Simulation summary

Calculations on gaseous Ir(acac)3⁺ (doublet, cation of: tris(acetylacetonato)iridium) with ωB97X-D3(BJ) yield a minimum Ir–O distance between central atom and ligand of 1.953 angstrom, a maximum centre-to-ligand Ir–O distance of 1.992 angstrom, an O-Ir-O bond angle (min.) of 87 ° and a maximum O–Ir–O valence angle of 178 °.